Computed values

α-quartz SiO2(10-10) with 7.6 vicinal silanols per nm², etch step (*O)3Si(OH) + HF(g) → (*O)2SiF(OH) + *OH (HF breaking the Si-O back bond), 1.31 nm² cell by rev-vdW-DF2//r2SCAN+rVV10 (remark: r2SCAN+rVV10 missed its lab check on barriers) -> activation barrier relative to the adsorbed reactants 1.92 eV, E(TS) − E(separated reactants) 1.29 eV
Si(111):H (1 H per top Si), etch step (*Si)3Si(CH3) + H2O(g) → (*Si)2Si(CH3)(OH) + *SiH (H2O breaking the Si-Si back bond), 1.15 nm² supercell by HSE06-D3(BJ)//r2SCAN+rVV10 with a CCSD(T) cluster correction (remark: r2SCAN+rVV10 missed its lab check on barriers) -> activation barrier relative to the adsorbed reactants 2.31 eV, E(TS) − E(separated reactants) 2.21 eV, E$_a$,rev 1.89 eV
Ge(100)-(2×1) slab fully Br-capped at the dimers, one Br per dimer atom, etch step (*Ge)2(*GeBr)GeBr + Br(g) → Ge-Br-Ge, with the radical bridging the two atoms whose bond has parted (Br• breaking the Ge-Ge dimer bond), surface unit cell of 1.28 nm² by r2SCAN+rVV10 (remark: this method missed its lab check on barriers; a barrierless path may exist; semilocal DFT tends to lower or remove radicals' barriers; the saddle may be that of another motion) -> activation barrier relative to the initial state 0.09 eV, reverse reaction barrier 0.61 eV, maximum energy climb along the reaction path, from any state to a later one 0.09 eV
β-Si$_3$N$_4$(0001) with a NH$_2$ coverage of 6.0 nm⁻² and a NH coverage of 6.0 nm⁻², etch step (*N)2(*NH)Si(NH2) + HF(g) + MeOH(g) → (*N)2(*NH)SiF + CH3OH(g) + NH3(g) (HF replacing NH2, with MeOH as the proton's relay), surface unit cell of 1.50 nm² by rev-vdW-DF2//r2SCAN+rVV10 (remark: r2SCAN+rVV10 missed its lab check on barriers; other bonds change too) -> activation barrier relative to the adsorbed state 1.20 eV